DFT results

rev-vdW-DF2 predicts that cyclo[C(CH)CCCCHCH]* → cyclo[C(C)CCCCHCH]* + H* on Ru(10-15) (remark: this method missed its lab check) has an activation energy (Ea) relative to the adsorbed reactant state of 0.75 eV.